{"formula": "FeCoNiZnN", "sg": "Pmmm, No. 47", "xc": "r2SCAN", "magnetic moment per atom [μ_B/atom]": 0.83}
{"formula": "Sn7C", "sg": "Amm2, No. 38", "xc": "PBEsol", "lowest zone-centre optic mode frequency (negative when imaginary) [cm-1]": 17.92}